First-principles data

r²SCAN run on Ti₂NbAl₃ (P-3m1), W atom occupying a Nb lattice site (W_Nb), 1/6 substitution finished: ΔE_sub = 0.33 eV
MACE-MPA-0 (machine-learned potential) run on Ta₃Al₂C (P4₁32), Cd atom occupying an Al lattice site (Cd_Al), 1/8 substitution finished: ΔE_sub = 1.20 eV